DFT results

At the DFT (r2SCAN) level, CsCu₃Te₂ (C2/m, monoclinic) shows a theoretical band gap of 0.69 eV.